DFT results

SmHP<sub>4</sub>O<sub>12</sub> in P-1
functional: r2SCAN meta-GGA
remark: 4f levels left out
calculated band gap: 6.73 eV

RbSr(BH<sub>4</sub>)<sub>3</sub> in Pna2<sub>1</sub>
functional: HSE06 hybrid DFT
calculated band gap: 7.15 eV

Ru2ZrSn in Fm-3m
functional: HSE06 hybrid DFT
calculated band gap: 0.48 eV

GdHTe in P-6m2
functional: r2SCAN meta-GGA
calculated band gap: 1.97 eV

Tl<sub>5</sub>LaCl<sub>8</sub> in I-4
functional: HSE06 hybrid DFT
calculated band gap: 4.29 eV

Eu2O2S in P-3m1
functional: HSE06 hybrid DFT
calculated band gap: 1.73 eV

PtICl3 in C2/m
functional: HSE06 hybrid DFT
calculated band gap: 1.27 eV

Ca2Au3Ga in Pmm2
functional: r2SCAN meta-GGA
calculated band gap: 0.00 eV

NaYTeSe in R3m
functional: HSE06 hybrid DFT
calculated band gap: 1.97 eV

Pb<sub>2</sub>EuSbO<sub>6</sub> in R-3
functional: HSE06 hybrid DFT
calculated band gap: 2.51 eV

LiBa<sub>2</sub>NpS<sub>6</sub> in C2/m
functional: HSE06 hybrid DFT
calculated band gap: 0.00 eV

Hf<sub>3</sub>ZrV<sub>8</sub> in P3m1
functional: r2SCAN meta-GGA
calculated band gap: 0.00 eV

CeIrH<sub>6</sub> in R-3m
functional: HSE06 hybrid DFT
calculated band gap: 3.36 eV

SrLaMnO<sub>4</sub> in I4mm
functional: HSE06 hybrid DFT
calculated band gap: 0.00 eV

ZnAu<sub>2</sub>I<sub>4</sub> in I-42m
functional: HSE06 hybrid DFT
calculated band gap: 2.07 eV

RbBiClF<sub>3</sub> in C2/m
functional: HSE06 hybrid DFT
calculated band gap: 5.31 eV